fcc Cu symmetric tilt Σ5 (310)/[001] GB with Co solute, most stable site, one solute atom per 0.81 nm²
functional: r2SCAN
shortest Co-Cu distance from the solute: 2.58 Å
Bader charge of the Co solute: 0.33 e
Hirshfeld magnetic moment of the Co solute: 1.98 μB
Voronoi volume of the Co solute: 14.2 Å³

Co at the coincidence interface of Cu(111) with two sheets of graphene, most stable site, one solute atom per 0.66 nm², matched at 12:13 surface cells, rotated by 16.1°, graphene strained by -1.5% and -1.5%
functional: r2SCAN+rVV10
remark: an idealized interface, with no sites tried inside the graphene
shortest Co-Cu distance from the solute: 2.49 Å
Bader charge of the Co solute: 0.21 e
Hirshfeld magnetic moment of the Co solute: 1.83 μB
Voronoi volume of the Co solute: 11.3 Å³